DFT results

Crystal & Symmetry & System & Theory & Density of electronic states g(E) within roughly 0.2 eV on either side of the Fermi level [states/eV per atom] \\
\hline
Ga4S4SeTe & C2/m & at 12 GPa & DFT (LDA) & 0.381 \\